Computed values

Crystal  Symmetry  Theory  Remark  Formation energy from the elements [eV per atom]
LuCuO3  R-3c  MS-B86bl  doubtful: it includes the strain energy of another functional's geometry  -1.8